Simulation summary

crystal; case; method; remark; result
W(110) with 3.5 Br per nm² on its terrace; etch step *WBr3 + *Br → WBr4(g) (the W is an adatom, and takes Br from the terrace), 1.13 nm² cell; rev-vdW-DF2//r2SCAN+rVV10; "not checked against measurements; its electronic state is in doubt; the initial surface has a lower form"; energy of reaction forming the adsorbed product, lowest-energy structure found 0.40 eV
amorphous SiO2 with 4.1 OH per nm²; "Zr atom (in Cl2Zr; bonded to 2 Cl, and to 2 O of the surface) of the adsorbed product of the step O-H* + O-ZrCl3* → (O)2ZrCl2* + HCl (earlier: ZrCl4 binds at O-H and loses Cl as HCl), coverage 0.69 per nm²"; r2SCAN ΔSCF on r2SCAN+rVV10 geometries; "not checked against measurements; one small patch, and a learned potential made the glass; the surface is metastable, as it has a lower form; the product may have lower forms; less sure for a transition metal in a compound"; "ΔBE(Zr 3d5/2) vs. gas-phase ZrCl4 (reference Zr bonded to 4 Cl) -0.78 eV; Zr 3d5/2 initial-state shift vs. Zr bound to 4 Cl in ZrCl4(g) -0.40 eV; Zr 3d5/2 final-state shift (screening part only) vs. Zr bonded to 4 Cl in ZrCl4(g) -0.38 eV"
hydrogen-covered Si(001)-(2×1) surface, apart from the reaction site, with one tin atom directly underneath that site; reaction Si2H6(g) → SiH3* + SiH3* (dissociative adsorption) at the two atoms of one dimer (bare Si and bare Si), 2.36 nm² slab cell; r2SCAN+rVV10; -; "change in activation energy on including ZPE, with the adsorbed state as the initial state -0.07 eV; ZPE contribution to the saddle-point energy relative to the separated reactants -0.04 eV; zero-point correction to E_ads before reaction 0.03 eV; zero-point correction to ΔE_rxn, from the separated reactants to the product 0.04 eV"
dissociation of adsorbed CH3N(C)CH2CH2N(CH)CH3 into adsorbed CH3N(C)CH2CH2N(C)CH3 and H on the Al/Co-terminated CoAl(110) surface; -; harmonic transition-state theory on optB88-vdW//rev-vdW-DF2; "the same calculation in rev-vdW-DF2 missed its lab check on barriers; no saddle was found on the path"; log10 of the site-normalized backward rate constant in s⁻¹ at unit coverages, 300 °C 4.2
non-crystalline In–Ga–Zn oxide with [In]:[Ga]:[Zn] = 3:1:2; O atom (neighbours Ga at 1.90 Å (which has 4 O), Zn at 2.03 Å (4 O), Zn at 2.05 Å (4 O), In at 2.32 Å (5 O)), quenched sample no. 3, free of defects, convolved with a 1 eV broadening function, energies calibrated on the observed peak of ZnO; r2SCAN with half a core hole; "not checked against measurements; a learned potential made the glass"; "absolute height of the 1st of 2 peaks in the oxygen K-edge absorption spectrum 1.14 Mb; O K-edge absorption cross section at the 2nd of 2 peaks 1.31 Mb"
non-crystalline In–Ga–Zn oxide with [In]:[Ga]:[Zn] = 3:1:1; "O atom (neighbours In at 2.12 Å (which has 5 O), In at 2.21 Å (4 O), In at 2.23 Å (6 O), In at 2.24 Å (6 O); 2.43 Å from the defect) at an O vacancy holding one H (charge 0; as H on metal; the missing O was bonded to 2 In, 1 Ga and 1 Zn; nearest metals In at 2.0 Å, In at 2.1 Å, In at 2.5 Å, Zn at 2.6 Å and Ga at 3.2 Å)"; HSE06 on r2SCAN geometries; "not checked against measurements; a learned potential made the glass; this form is never the stable one in HSE06"; "¹⁷O Fermi contact term -61.3 MHz; ¹⁷O hyperfine principal value (smallest in magnitude) -48.0 MHz; intermediate-magnitude principal value of the ¹⁷O hyperfine tensor -48.1 MHz; principal ¹⁷O hyperfine coupling constant of largest magnitude -87.8 MHz"
amorphous Si3N4 surface with 4.3 NH2 nm⁻² and 4.3 NH nm⁻²; "reaction N-H* + Ru(EtCp)2 → N-Ru(EtCp)* + EtCpH (Ru(EtCp)2 = bis(ethylcyclopentadienyl)ruthenium) at a full inhibitor layer of HCOOH (bound by HCOOH + NH2* → CHO2* + NH3; 4.3 per nm²), less one molecule per cell,, lateral cell area: 1.16 nm²"; HSE06-D3(BJ)//r2SCAN+rVV10; "not checked against measurements; its edge-sharing tetrahedra may be unusually reactive; one patch of a glass that a learned potential made; the slab has a lower form"; reaction energy before product desorption, relative to the separated reactants 0.94 eV
surface-bound AlHI2 on aluminum-terminated Al3Ti(110); -; rev-vdW-DF2; -; "d_min(Al_ads-Al_surf) 2.64 Å; shortest adsorbate-to-substrate Al–Ti bond distance 2.67 Å; shortest adsorbate-to-substrate H–Al bond distance 1.75 Å; shortest adsorbate-to-substrate I–Al bond distance 2.90 Å; Al–H bond distance in the adsorbate 1.79 Å; Al–I bond distance in the adsorbate 2.69 Å"
dissociative ionization of gaseous WCl3(OH) to WCl3⁺ + OH + 2e⁻ by electron impact; -; PBE0-D3(BJ)//ωB97X-D3(BJ); "not checked against measurements; a ground state's spin is unsure"; thermochemical threshold at 0 K 12.31 eV
the gas-phase dissociation CCl2Br2 → CClBr2 + Cl; -; CCSD(T)//ωB97X-D3(BJ); not checked against measurements; BDE at 0 K 2.89 eV
surface reaction H2O2_ads → OOH_ads + H_ads on single-crystal Mo(110); -; rev-vdW-DF2; "this method missed its lab check; only an estimate, as no saddle converged; a reactant or product has no intact minimum"; ETS relative to the gas-phase reactant -0.81 eV
low-density a-InGaZnO4 model with ρ = 5.24 g·cm⁻³; "O atom (bonded to 1 In and 2 Ga; 2.78 Å from the defect) at interstitial H (charge +1; as a hydroxyl; nearest metals Ga at 2.3 Å, Zn at 2.5 Å, In at 2.6 Å, Ga at 2.8 Å and Zn at 3.4 Å)"; LAK on r2SCAN geometries; "such values missed their lab check; a learned potential made the glass; includes a lasting rearrangement of the glass"; ¹⁷O quadrupolar coupling constant C_Q 5.35 MHz
diamond cubic silicon; substitutional Au impurity (AuSi), charge-state-specific ground-state geometry; DD-r2SCAN; the spin is unsure; "minimum eigenvalue of the elastic dipole tensor P(q = -1), electron chemical potential at the VBM (positive for a defect that expands the host) -8.0 eV; middle of the three eigenvalues of the elastic dipole P, charge state q = -1, Fermi level pinned at the VBM, P > 0 for expansion 5.9 eV; largest principal elastic dipole component, q = -1, Fermi level referenced to and set at the VBM (positive sign for lattice dilation) 5.9 eV"
an O vacancy near the interface of GeO2 on Ge(001); 0.6 Å into the amorphous GeO2 from interface 1, total charge 0, reaction: Ge-Ge + HF → Ge-F + H-Ge; HSE06 + transition-state theory with a kT/h prefactor; "one path at one site in one model; the bonds that change differ from those named; may include a change elsewhere in the stack; not checked against measurements"; "log10(k_forward [s⁻¹]), ZPE included, at 125 °C 0.8; log10(k_forward [s⁻¹]), ZPE included, at 400 °C 6.0"
gaseous Ru(dmbd)(CO)⁻; doublet, anion of: carbonyl(2,3-dimethylbutadiene)ruthenium; ωB97X-D3(BJ); -; "minimum Ru–C distance between central atom and ligand 1.834 Å; longest Ru(center)–C(ligand) distance 2.177 Å; C-Ru-dmbd angle 135 degrees"
Al(111) with 8.2 H per nm² on its terrace; etch step *AlH + *H → AlH2(g) (the Al is an adatom, and takes H from the terrace), 1.10 nm² cell; rev-vdW-DF2//r2SCAN+rVV10; "not checked against measurements; the open-shell product is less sure"; Ea,overall (largest rise from any state to a later one, incl. desorption) 1.90 eV